Calculated properties

Q: What does r2SCAN+rVV10, from the optical spectrum give for Ta8W (I4/mmm, No. 139)?
A: The plasma frequency of the Drude term is 6.95 eV.